| formula | symmetry | system | method | volume [Å^3/atom] |
|---|---|---|---|---|
| Cr2Co3 | I4/mmm | at 10 GPa | PET-OMat-S (machine-learned potential) | 10.3 |